{"formula": "decomposition of surface-bound SiF4 to surface-bound SiF3 and F on Si-terminated IrSi(011) (b < a < c) bearing an Si precoverage of 15.3 per nm²", "case": "lateral cell area: 1.57 nm²", "xc": "rev-vdW-DF2", "remark": "this method missed its lab check on clean surfaces' barriers; the surface itself rearranges; the layer is metastable; DFT didn't follow the whole path; it binds differently on the clean surface", "change in apparent activation energy relative to the clean surface, both measured from the gas phase [eV]": 0.09}
{"formula": "the reaction HCOOH* → COOH* + H* on Mo(321) precovered with 2.4 (Cp) per nm²", "case": "1.67 nm² cell", "xc": "RPBE//rev-vdW-DF2", "remark": "the layer has a lower arrangement that the search missed; the barrier may be far too high, as the path may not begin at the reactant's lowest pose; the clean surface's cell may differ in width", "change in apparent activation energy relative to the clean surface, both measured from the gas phase [eV]": 0.77}
{"formula": "reaction Ti(CH3)2Cp2* → Ti(cyclo[CCHCHCHCH])(CH3)2(Cp)* + H* on Si-terminated C54-TiSi2(111) precovered with 8.8 Si per nm²", "case": "lateral cell area: 1.82 nm²", "xc": "rev-vdW-DF2", "remark": "this method missed its lab check on clean surfaces' barriers; the search may have missed a lower arrangement of the layer; the clean surface was searched harder than the layer", "change in apparent activation energy relative to the clean surface, both measured from the gas phase [eV]": -0.14}
{"formula": "SiH2Cl2* → SiHCl2* + H* over Si-terminated CoSi2(111) in the presence of 3.6 CO per nm²", "case": "lateral cell area: 1.12 nm²", "xc": "r2SCAN+rVV10//rev-vdW-DF2", "remark": "the same calculation in rev-vdW-DF2 missed its lab check on clean surfaces' barriers; the clean surface's value is doubtful; it binds differently on the clean surface", "change in apparent activation energy relative to the clean surface, both measured from the gas phase [eV]": 0.38}
{"formula": "SiH3SiH2SiH2–H bond-breaking step Si3H8* → SiH3SiH2SiH2* + H* on Ni-terminated δ-Ni2Si(100) (b < a < c) with 13.4 Si nm⁻² preadsorbed", "case": "lateral cell area: 1.05 nm²", "xc": "optB88-vdW//rev-vdW-DF2", "remark": "the same calculation in rev-vdW-DF2 missed its lab check on clean surfaces' barriers; the surface itself rearranges; it binds differently on the clean surface", "change in apparent activation energy relative to the clean surface, both measured from the gas phase [eV]": 3.17}
{"formula": "reaction Ru(Me-amd)2(CO)2* → Ru(Me-amd)(CO)2* + Me-amd* on Al-terminated RuAl(100) precovered with 13.6 H per nm²", "case": "1.61 nm² cell, Me-amd: N,N'-dimethylacetamidinate", "xc": "RPBE//rev-vdW-DF2", "remark": "the barrier may be far too high, as the path may not begin at the reactant's lowest pose; the clean surface was searched harder than the layer; DFT didn't follow the whole path; the clean surface's value is doubtful; it binds differently on the clean surface", "change in apparent activation energy relative to the clean surface, both measured from the gas phase [eV]": -0.65}
{"formula": "AlH(CH3)2* → AlH(CH3)* + CH3* on the (110) face of IrAl, Al/Ir-terminated, with 2.9 PF3 nm⁻² preadsorbed", "case": "lateral cell area: 1.02 nm²", "xc": "optB88-vdW//rev-vdW-DF2", "remark": "the same calculation in rev-vdW-DF2 missed its lab check on clean surfaces' barriers; the layer rearranges into a higher form than its reference, and a lower one may exist; the clean surface was searched harder than the layer", "change in apparent activation energy relative to the clean surface, both measured from the gas phase [eV]": 0.19}
{"formula": "reaction Si2Cl6* → 2 SiCl3* on Si-terminated NbSi2(10-12) precovered with 13.7 Si per nm²", "case": "lateral cell area: 1.53 nm²", "xc": "rev-vdW-DF2", "remark": "this method missed its lab check on clean surfaces' barriers; the layer has a lower arrangement that the search missed; the clean surface's value is doubtful; DFT didn't follow the whole path; it binds differently on the clean surface", "change in apparent activation energy relative to the clean surface, both measured from the gas phase [eV]": 0.25}
{"formula": "reaction Ni(CH2CHCH2)(Cp)* → Ni(CH2CHCH)(Cp)* + H* on Ni/Si-terminated NiSi(111) precovered with 4.3 I per nm²", "case": "lateral cell area: 1.16 nm²", "xc": "r2SCAN+rVV10//rev-vdW-DF2", "remark": "the same calculation in rev-vdW-DF2 missed its lab check on clean surfaces' barriers; the layer rearranges into a higher form than its reference, and a lower one may exist; the clean surface was searched harder than the layer; it binds differently on the clean surface", "change in apparent activation energy relative to the clean surface, both measured from the gas phase [eV]": 1.02}
{"formula": "CH3CH(CH3)OH(ads) → CH3CH(CH3)O(ads) + H(ads) on Ru(0001) at a C2H5 precoverage of 4.9 nm⁻²", "case": "lateral cell area: 1.02 nm²", "xc": "RPBE//rev-vdW-DF2", "remark": "the layer has a lower arrangement that the search missed; the search may have missed a lower arrangement of the layer", "change in apparent activation energy relative to the clean surface, both measured from the gas phase [eV]": 0.68}
{"formula": "CH3CH2OH(ad) → CH3CHOH(ad) + H(ad) on EtCp/Rh(111) (EtCp precoverage 1.9 × 10¹⁴ cm⁻²)", "case": "lateral cell area: 1.57 nm²", "xc": "optB88-vdW//rev-vdW-DF2", "remark": "the same calculation in rev-vdW-DF2 missed its lab check on clean surfaces' barriers; it binds differently on the clean surface; the clean surface's cell may differ in width", "change in apparent activation energy relative to the clean surface, both measured from the gas phase [eV]": 0.13}
{"formula": "reaction CuCl* + H* → Cu* + HCl* on Al-terminated θ-CuAl2(001) precovered with 19.2 H per nm²", "case": "lateral cell area: 1.46 nm²", "xc": "r2SCAN+rVV10//rev-vdW-DF2", "remark": "the same calculation in rev-vdW-DF2 missed its lab check on clean surfaces' barriers; the surface itself rearranges; the layer rearranges into a higher form than its reference, and a lower one may exist; the clean surface's value is doubtful", "change in apparent activation energy relative to the clean surface, both measured from the gas phase [eV]": -0.01}
{"formula": "the reaction Ir(Me-amd)(CO)2* → Ir(CO)2* + Me-amd* on Ir(111) precovered with 7.4 O per nm²", "case": "1.61 nm² cell, Me-amd: N,N'-dimethylacetamidinate", "xc": "optB88-vdW//rev-vdW-DF2", "remark": "the same calculation in rev-vdW-DF2 missed its lab check on clean surfaces' barriers; DFT didn't follow the whole path; it binds differently on the clean surface", "change in apparent activation energy relative to the clean surface, both measured from the gas phase [eV]": 1.70}
{"formula": "SiH3N(CH3)2* dissociation to N(CH3)2* + SiH3* on Si-precovered CoSi(100) (Co/Si termination, 13.7 Si adatoms nm⁻²)", "case": "lateral cell area: 1.17 nm²", "xc": "RPBE//rev-vdW-DF2", "remark": "it binds differently on the clean surface", "change in apparent activation energy relative to the clean surface, both measured from the gas phase [eV]": 0.20}
{"formula": "reaction RhCl(CO)2* + H* → Rh(CO)2* + HCl* on Si-terminated MnP-type RhSi(011) (axes b < a < c) precovered with 12.6 H per nm²", "case": "lateral cell area: 1.58 nm²", "xc": "rev-vdW-DF2", "remark": "this method missed its lab check on clean surfaces' barriers", "change in apparent activation energy relative to the clean surface, both measured from the gas phase [eV]": 1.39}
{"formula": "dissociation of adsorbed Si2Cl6 into 2 SiCl3* on Si-terminated Mo3Si(110) precovered with 3.0 PF3 nm⁻²", "case": "lateral cell area: 1.35 nm²", "xc": "r2SCAN+rVV10//rev-vdW-DF2", "remark": "the same calculation in rev-vdW-DF2 missed its lab check on clean surfaces' barriers; the layer rearranges into a higher form than its reference, and a lower one may exist; only an estimate, as no saddle converged; it binds differently on the clean surface; the clean surface's value is doubtful", "change in apparent activation energy relative to the clean surface, both measured from the gas phase [eV]": 0.47}